DFT results

[DFT (r2SCAN)] Nb3B4 (niobium boride) (Immm, No. 71): localized surface plasmon resonance quality factor −ε_1/ε_2 at 633 nm = 0.00, absolute reflectance anisotropy between polarizations at 633 nm = 3 points, avg. imaginary dielectric constant from band-to-band transitions (800–2500 nm) = 33.3, mean absorption cross section per unit volume of a small sphere in water at wavelengths from 700 to 1350 nm = 5.6 μm² per μm³, mean absorption cross section per unit volume of a small sphere in water at wavelengths from 400 to 700 nm = 13.7 μm² per μm³